Calculated properties

We ran RPBE on r2SCAN geometries on the Sb interstitial in hexagonal titanium carbosilicide in No. 194 (remark: not checked against measurements; it pushes an atom of Si off its site) and found that its heat of solution of Sb from bulk antimony is 1.54 eV.
We ran r2SCAN+rVV10 on rescaled r2SCAN geometries on the Cl interstitial in hexagonal tantalum disilicide in No. 180 (most stable site, Cl taken from Cl2 gas) (remark: not checked against measurements) and found that its dissolution energy neglecting zero-point vibrations is 6.53 eV and its ZPE-corrected solution energy (ZPE from r2SCAN) is 6.57 eV.
We ran optB86b-vdW on r2SCAN geometries on Ni-site Cu in cubic trinickel silicide in No. 221 (rich limits set by the pure elements or spontaneous vacancies, ignoring other compounds) (remark: not checked against measurements) and found that its dissolution energy of Cu from bulk Cu (Ni-rich) is 0.43 eV and its dissolution energy of Cu from bulk Cu (Si-rich) is -0.17 eV.
When nickel interstitial in amorphous ZrO2 (charge 0, mean over cells' lowest sites) is calculated with HSE06 on r2SCAN geometries (remark: not checked against measurements; a learned potential made the glass), the solution energy (atomic Ni reference) is -2.00 eV.